DFT results

PBEsol on r2SCAN geometries gives Fe migration by the interstitial mechanism in WN (space group Pm-3m) a Fe magnetic moment at the saddle point of 0 Bohr magnetons.
PBEsol on r2SCAN geometries gives vacancy-assisted iron migration in Mo₃Si (space group Pm3̄n) (on Mo's site, paired with a vacancy of Mo) a Fe magnetic moment at the saddle point of 0.69 Bohr magnetons.